{"formula": "CdGaSbS", "sg": "R3m", "case": "temperature: 300, bands: hse06, carriers: electrons, doping: 18", "xc": "strained cells' levels (r2SCAN, without spin-orbit coupling)", "conduction-band deformation potential [eV]": 4.5}
{"formula": "tetragonal SrWO4", "xc": "strained cells' levels (r2SCAN, without spin-orbit coupling)", "conduction-band deformation potential [eV]": 0.9}
{"formula": "Bi3ScO6", "sg": "R-3", "xc": "strained cells' levels (r2SCAN, without spin-orbit coupling)", "conduction-band deformation potential [eV]": 1.3}
{"formula": "ordered CdTe0.75Se0.25", "sg": "P-43m", "xc": "strained cells' levels (r2SCAN, without spin-orbit coupling)", "conduction-band deformation potential [eV]": 4.5}
{"formula": "CuGa3As2Te2", "sg": "P-4m2", "xc": "strained cells' levels (r2SCAN, without spin-orbit coupling)", "conduction-band deformation potential [eV]": 7.3}
{"formula": "Sc2O2S", "sg": "P6_3/mmc", "xc": "strained cells' levels (r2SCAN, without spin-orbit coupling)", "conduction-band deformation potential [eV]": 0.9}
{"formula": "CaZn2As2", "sg": "P-3m1", "xc": "strained cells' levels (r2SCAN, without spin-orbit coupling)", "conduction-band deformation potential [eV]": 6.8}
{"formula": "MgCd2O3", "sg": "Cmc2_1", "xc": "strained cells' levels (r2SCAN, without spin-orbit coupling)", "conduction-band deformation potential [eV]": 1.2}